{"compound": "K₂SnAs₂", "space_group": "No. 72", "system": "under uniaxial strain of +1.6% in the [010] direction, other dimensions fixed", "method": "PBEsol", "m_e* [m0]": 0.16}
{"compound": "C30H12O4", "space_group": "P-1", "system": "at 4 GPa", "method": "r²SCAN+rVV10", "directionally averaged hole effective mass (harmonic mean) [m0]": 1.134}